Computed values

## gas-phase ligand exchange Ru(acac)3 + BH3 → RuH(acac)2 + BH2OC(CH3)(CHC(CH3)(O)), acac: acetylacetonate
PBE0-D3(BJ)//ωB97X-D3(BJ) results
remark: not checked against measurements
enthalpy of TS 2 of 2 at 298 K relative to the separated reactants, doublet surface: -34.8 kJ/mol

## gaseous SiF(SH), name: fluoro(sulfanyl)silicon
G0W0@ωB97X-D3(BJ)//ωB97X-D3(BJ) results
E_B of occupied level 1 (numbered from the HOMO, degenerate levels grouped): 9.8 eV
E_B of occupied level 2 (numbered from the HOMO, degenerate levels grouped): 10.7 eV
E_B of occupied level 3 (numbered from the HOMO, degenerate levels grouped): 13.7 eV
E_B of occupied level 4 (numbered from the HOMO, degenerate levels grouped): 14.5 eV
E_B of occupied level 5 (numbered from the HOMO, degenerate levels grouped): 15.9 eV
E_B of occupied level 6 (numbered from the HOMO, degenerate levels grouped): 16.2 eV

## amorphous In-Ga-Zn oxide (In:Ga:Zn = 3:1:1), O atom (bonded to 3 In and 1 Ga; 2.85 Å from the defect) at an O vacancy (charge 0; the missing O was bonded to 4 In; nearest metals In at 1.8 Å, In at 2.1 Å, In at 2.4 Å, In at 2.6 Å and In at 3.8 Å)
DFT-r2SCAN results
remark: not checked against measurements; a learned potential made the glass; with the core hole its sign may differ
O 1s binding energy shift in the initial-state approximation, relative to the O mean in the pristine film: 0.74 eV
initial-state contribution to the O 1s binding energy shift, referenced to the same atom with no defect present: 0.29 eV

## hydroxylated alpha-Al2O3 (0001) carrying 15.3 × 10¹⁴ bridging OH/cm², band of the bend of OH bonded to two Al (the highest in wavenumber of 3 such; 6 modes per cell) at the reacting site before the step O-H* + HfBr4 → O-HfBr3* + HBr, simulation cell of 1.4 nm²
r2SCAN+rVV10 results
remark: not checked against measurements
IR intensity per cell from the dynamic dipole normal to the surface: 59 km/mol

## gaseous W(CO)4(PMe3), name: tetracarbonyl(trimethylphosphine)tungsten
binary-encounter-Bethe (BEB) theory on G0W0 levels//ωB97X-D3(BJ) results
remark: not checked against measurements
total ionisation cross section σ_ion for 50 eV electrons: 30.6 Å²
total ionisation cross section σ_ion for 70 eV electrons: 32.5 Å²
total ionisation cross section σ_ion for 100 eV electrons: 31.9 Å²
total ionisation cross section σ_ion for 200 eV electrons: 25.6 Å²
total ionisation cross section σ_ion for 500 eV electrons: 15.2 Å²
total ionisation cross section σ_ion for 1000 eV electrons: 9.29 Å²

## H_i close to the Si(001)–Al2O3 boundary, a-Al2O3, 0.8 Å from interface 2 (bottom Si(001) face against Al2O3), 1 O neighbours for q = +1, 1 Si neighbours for q = -1
HISS results
remark: one site in one model; the defect moves or rebonds away from this site; its depth differs with its charge; the same calculation in HSE06 missed its lab check
effective electron correlation energy, U_eff, of the defect in charge state 0: -2.19 eV

## reaction of SiF3-OH with the H2PO4⁻ ion in water that breaks the Si-O bond, explicit solvation by 3 further H2O, 1 mol dm⁻³ etchant, by an associative mechanism
r2SCAN-D4/SMD//B3LYP-D4 results
remark: this method missed its lab check
complexation free energy at 25 °C (reactant complex minus separated reactants): -4.7 kJ/mol
ΔG_TS1 relative to the sum of the isolated reactants (Si–O bond making, T = 25 °C): 4.0 kJ/mol
ΔG for forming the first intermediate, an adduct, from the separate reactants at 25 °C: -21.2 kJ/mol
Gibbs free energy change from the separated reactants to the second intermediate, an adduct, at 25 °C: 2.0 kJ/mol
free energy of the third transition state (Si-O bond breaking) with respect to the isolated reactants at 25 °C: 20.6 kJ/mol
G_rel of the product complex (25 °C, reference: infinitely separated reactants): 13.0 kJ/mol

## NH2 on clean amorphous HfO2, molecular adsorption, coverage 0.84 nm⁻²
r2SCAN+rVV10 results
remark: one small patch, and a learned potential made the glass
net QTAIM charge of the adsorbate: -0.09 e
vacuum-level change caused by the adsorbate: -0.46 eV
adsorbate spin magnetic moment from Hirshfeld partitioning (absolute value): 0.71 Bohr magnetons